Computed values

[PBE+rVV10L] RuNb₂CN₂ in C2/m, at 8 GPa: mean density of states in a window of roughly ±0.4 eV centred on EF = 0.426 states/eV per atom
[r2SCAN] FeB2N3 in R32, spins ferromagnetic (remark: doubtful: it includes the strain energy of another functional's geometry): enthalpy of formation = -0.47 eV/atom
[PBE] K2TaNbO6 in P4/mmm, at 15 GPa: volumetric change = -6.787 %
[MACE-MPA-0 (machine-learned potential)] Co2RuNi in Cmmm: lowest zone-centre optic mode frequency (negative when imaginary) = 80.02 cm-1